DFT results

- protolytic ligand substitution of ZrCl4(g) with CH3C(O)OH(g) that produces Zr(CH3C(O)O)Cl3(g) and releases HCl(g): ωB97X-D3(BJ) Zr–O internuclear separation for the new bond in the first-listed product 2.15 Å, Zr–O Mayer bond order in the first product (new bond) 1.09, Hirshfeld charge of Zr in the first product 0.66 e, length of the new hydrogen–chlorine bond in the second reaction product 1.28 Å, MBO of the newly formed H–Cl bond in product 2 0.99